r²SCAN+rVV10//rev-vdW-DF2 run on elementary step NH* + O* -> OH* + N* on the Si-terminated HfSi(210) surface (axes b < c < a) (remark: the same calculation in rev-vdW-DF2 missed its lab check) finished: E_act vs. separately adsorbed reactants = 1.92 eV
LAK on r²SCAN geometries run on indium zinc oxide (amorphous, 2 In per 1 Zn), O atom (bonded to 4 In; 3.65 Å from the defect) at an O vacancy holding one H (charge +1; as H on metal; the missing O was bonded to 1 In and 2 Zn; nearest metals Zn at 1.9 Å, In at 1.9 Å, Zn at 2.4 Å, In at 3.4 Å and In at 3.5 Å) (remark: such values missed their lab check; a learned potential made the glass) finished: C_Q(¹⁷O) = 1.98 MHz
a mean-field microkinetic model on r²SCAN+rVV10//rev-vdW-DF2 (worse than guessing on published processes) run on thermal ALD of Pt on Pt(111) from Pt(acac)2, then chd, doses: 10 Pa for 2 s then 100 Pa for 10 s, with 5 s purges, acac: acetylacetonate, chd: 1,3-cyclohexadiene (remark: this model missed its lab check; the model has no sink for the precursor's carbon, so any that stays limits growth; no growth of Pt, with solid C favoured; that may be false, as this functional puts deposition too far uphill) finished: net Pt GPC at 100 °C = 0.12 atoms/nm², net Pt GPC at 200 °C = 0.0086 atoms/nm², net Pt GPC at 300 °C = 0.030 atoms/nm², net Pt GPC at 400 °C = 0.00 atoms/nm²
r²SCAN on HSE06 geometries run on wurtzite zinc monoxide (No. 186), N(O)-Ag(Zn) associate, charge +2, spin 1, about Cs symmetry, nucleus: N with 1 O at 1.26 Å, 1 Zn at 2.05 Å and 1 Ag at 2.13 Å, part of the defect and with the most spin finished: ¹⁴N quadrupole coupling constant e²qQ/h = 2.24 MHz, spin-up minus spin-down electron count in the atom's Voronoi cell = 1.062 electrons
r²SCAN ΔSCF on r²SCAN+rVV10 geometries run on amorphous Al2O3 with 7.2 OH per nm², N atom (in C16H41HfN4; bonded to H, 2 C and Hf) of reacted Hf(NEt2)4 (turned into C16H41HfN4 (with H from the slab, on O)), coverage 0.45 per nm² (remark: not checked against measurements; one small patch, and a learned potential made the glass; the surface is metastable, as it has a lower form; other products may be lower) finished: N 1s CLS referenced to N bonded to 2 C and Hf in free Hf(NEt2)4 molecule = 1.70 eV, initial-state part of the N 1s shift (relative to N bonded to 2 C and Hf in gaseous Hf(NEt2)4) = 1.68 eV, final-state (screening) part of the N 1s shift (relative to N bonded to 2 C and Hf in gaseous Hf(NEt2)4) = 0.02 eV
transition-state theory on r²SCAN+rVV10 run on a single Co adatom on one layer of pseudomorphic Re on Ru(0001) (remark: not checked against measurements; the added element's arrangement is assumed) finished: hopping rate per path in the easiest direction at 25 °C = 8.5e+08 s⁻¹, hopping rate per path in the easiest direction at 100 °C = 4.3e+09 s⁻¹, hopping rate per path in the easiest direction at 250 °C = 2.8e+10 s⁻¹, hopping rate per path in the easiest direction at 400 °C = 7.7e+10 s⁻¹
DFT-r2SCAN run on Ru substituting for Ni at the Σ5 (210)[001] symmetric tilt grain boundary in fluorite NiSi2, one solute atom per 1.30 nm² (remark: not checked against measurements) finished: minimum segregation energy over all sites, relative to a substitutional site in bulk NiSi2 (negative if bound) = -0.33 eV
ωB97M-V/SMD//B3LYP-D4 run on the aqueous cleavage of the Mo-N bond of MoO2(OH)-NHMoO2OH (a cluster model of the oxidised surface of a nitride of Mo) by HF2⁻, 3 further explicit waters, etchant at 1 mol/L, a path on which the metal first binds the new group (remark: this method missed its lab check; another path, with a much lower barrier, may be taken instead; the metal has fewer neighbors than in many solids, so may react far more easily than its film; the metal may hold too few waters; ωB97M-V's barriers on metals are below measured ones; forms with a further bridge, which can be much lower, were left out) finished: gas-phase electronic contribution to ΔG‡ at 25 °C = 80.3 kJ/mol, implicit solvation term in ΔG‡ (25 °C) = -66.9 kJ/mol, contribution of the zero-point energy change to the free energy of activation at 25 °C = 4.5 kJ/mol, thermal enthalpy term in the activation free energy at 25 °C = -2.4 kJ/mol, −TΔ‡S (25 °C) = 5.4 kJ/mol
r²SCAN on r²SCAN+rVV10 geometries run on M-phase (P21/c) HfO2 (001) film with 6 layers of metal ions and vacuum on both sides, 2×1 cell, bare, doped with 2 Dy for Hf and 1 O vacancy per 53 Å² cell, dopants in the middle layers (remark: not checked against measurements) finished: solution energy per dysprosium atom from bixbyite Dy2O3, releasing monoclinic HfO2 = 0.819 eV per Dy, absolute change in vacuum-level offset upon doping = 0.48 eV
LAK on r²SCAN geometries run on indium gallium oxide (amorphous, 1 In per 5 Ga), O atom (bonded to 2 Ga; to 3 Ga without the defect; 3.54 Å from the defect) at an O vacancy holding one H (charge -1; as H on metal; the missing O was bonded to 3 Ga; nearest metals Ga at 1.8 Å, Ga at 1.8 Å, Ga at 2.6 Å, Ga at 3.4 Å and Ga at 3.5 Å) (remark: such values missed their lab check; a learned potential made the glass; metals trap two of the electrons, and in HSE06 such forms are almost never as stable as charge +1; includes a lasting rearrangement of the glass; the sign means little, as η is near 1) finished: C_Q(¹⁷O) = 4.93 MHz
HSE06 on r²SCAN geometries run on amorphous InGaZnO_x (In/Ga/Zn molar ratio 2/1/3), O atom (bonded to 2 In, 1 Ga and 1 Zn at 1.85 to 2.35 Å), defect-free, quenched sample 4 (remark: such values missed their lab check; a learned potential made the glass) finished: C_Q(¹⁷O) = 3.15 MHz
DFT-PBEsol run on In interface diffusion at the Ir(111) ∥ α-quartz SiO2(0001) CSL interface (O-terminated), matched at 13:4 surface cells, rotated by 13.9°, SiO2 strained by -0.4% and -0.4% (remark: the same calculation in r2SCAN missed its lab check; an idealized interface; metastable, as the host can rebuild around the defect; may depend on the cell's width) finished: In interstitial(cy) migration barrier along [-101] = 1.55 eV, In interstitial(cy) migration barrier along [1-21] = 1.55 eV
DD-PBE0 run on H-occupied O vacancy in amorphous Ga-Zn oxide with Ga:Zn = 5:1, Fermi level at the conduction band minimum, against ½O2 and ½H2 (remark: a learned potential made the glass; not checked against measurements; at some sites another trap is over 1 eV lower) finished: site-to-site variation (standard deviation) of ΔH_f for the defect with charge -1 = 0.43 eV
DFT-PBEsol run on OH-terminated amorphous SiO2 (4.1 OH nm⁻²), band of the Si-O stretch of OH bonded to Si (mixed with the bend of OH bonded to Si; motion of the slab's own bonds; the higher in wavenumber of 2 such; 2 modes per cell) at the reacting site before the step O-H* + (O)2MoCl3* → (O)3MoCl2* + HCl (earlier: MoCl5 binds at O-H and loses Cl as HCl, then the grafted group loses Cl as HCl to another O-H), 1.5 nm² cell (remark: such values missed their lab check in r2SCAN+rVV10; one small patch, and a learned potential made the glass) finished: intensity-weighted band center in the harmonic approximation = 916 1/cm
DFT-r2SCAN run on ZB indium monophosphide, V(In)-P(In) associate, charge -1, Cs symmetry, local vibrational mode: the 2nd highest of 10 found about its light atoms (remark: further local modes may be missing) finished: harmonic vibrational frequency = 367 1/cm, harmonic frequency calculated in the 64-atom host supercell with one k-point = 362 1/cm
optB88-vdW//rev-vdW-DF2 run on reaction Cu(hfac)(cod)(g) + 2 Al(C2H5)3(g) → CuAl2(s) + cod(g) + 3/5 CHCCHCCF2(g) + 6 C2H4(g) + 2 CO(g) + 1/2 H2(g) + 24/5 HF(g), cod: 1,5-cyclooctadiene, hfac: hexafluoroacetylacetonate (remark: this method missed its lab check, putting depositions too far uphill) finished: electronic energy change of the reaction, ΔE = 7.44 eV, thermodynamic driving force as ΔG of reaction at 200 °C, each gas at 1 bar = -1.76 eV, thermodynamic driving force as ΔG of reaction at 300 °C, each gas at 1 bar = -3.50 eV, thermodynamic driving force as ΔG of reaction at 400 °C, each gas at 1 bar = -5.22 eV
DD-PBE0 on HSE06 geometries run on diamond (carbon), O(C)-Ge(C) associate, charge +1, spin 1/2, about Cs symmetry, nucleus: C with 4 C at 1.53 to 1.54 Å, 3.7 Å from the atom with the most spin, mean of 2 alike finished: ¹³C Fermi contact term a = 11.5 MHz, axial component b of the carbon-13 hyperfine tensor (A∥ = a + 2b) = 1.53 MHz, spin-up minus spin-down electron count in the atom's Voronoi cell = 0.011 electrons
DFT-r2SCAN run on bixbyite diindium trioxide (No. 206), Ga(In)-C(O) associate, charge +2, C1 symmetry, further mode above the host's phonon bands: the only one, largest on an O with 1 Ga and 3 In as neighbours finished: harmonic vibrational frequency = 649 1/cm
r²SCAN on HSE06 geometries run on 4H-carborundum (No. 186), O(i)-Sc(Si) associate, 4H polytype, charge 0, spin 1/2, on the quasi-cubic site of Si, about Cs symmetry, nucleus: C with 4 Si at 1.88 to 1.89 Å, 2.87 Å from the atom with the most spin, mean of 2 alike (remark: in a test radical the isotropic part was over 25% off the all-electron value) finished: ¹³C Fermi contact term a = 23.1 MHz, axial component b of the carbon-13 hyperfine tensor (A∥ = a + 2b) = 4.92 MHz
r²SCAN-D4//ωB97X-D3(BJ) run on gas-phase electron-impact loss of the hmds ligand as a rearranged cation from AsH2(hmds), leaving neutral AsH2 with 2 e⁻ in the final state, hmds: bis(trimethylsilyl)amido (remark: not checked against measurements) finished: 0 K thermochemical threshold energy = 8.41 eV
DFT-HSE06 run on Ge(001)–HfO2 interface, added F atom (bonded to 1 Ge at 1.78 Å; 0.9 Å into the amorphous HfO2 from the interface) at a Ge dangling bond (backed by three Ge) with added F (charge 0; 0.1 Å into the amorphous HfO2 from the interface) in a stack (remark: one small model of the interface; includes a wider rearrangement of the stack; atoms move off their sites) finished: q_IAO(F) in the ground state = -0.54 e
DFT-PBEsol run on Na adatom on Ag(111) (remark: the same calculation in r2SCAN+rVV10 missed its lab check on metal adatoms) finished: E_b of the adatom relative to the free atom (negative = bound) = -1.983 eV
DFT-r2SCAN run on vacancy on the Ga site near the interface of Si3N4 on both polar surfaces of Al0.25Ga0.75N, 0.7 Å into the Al0.25Ga0.75N from interface 1, the metal face, (0001), of Al0.25Ga0.75N against Si3N4, at a site bonded to 4 N (remark: one site in one model; includes a wider rearrangement of the stack; the same calculation in HSE06 missed its lab check) finished: +1/-1 trap level above the Al0.25Ga0.75N valence band edge = 1.42 eV
binary-encounter-Bethe (BEB) theory on Hartree-Fock orbitals with an ωB97M-V threshold run on gaseous RuH2(PF3)4, name: dihydridotetrakis(trifluorophosphine)ruthenium (remark: not checked against measurements) finished: ⟨σ_ion v⟩ for Maxwellian electrons at kT_e = 2 eV = 1.7e-16 m³/s, ⟨σ_ion v⟩ for Maxwellian electrons at kT_e = 3 eV = 1.7e-15 m³/s